Computed values

Fe2Ni3 (space group P-3m1) by EAM (force field) -> bulk modulus 168 GPa
MgZnSe2 (space group P4/mmm) by DFT (LDA) -> V/N 19.0 Å³/atom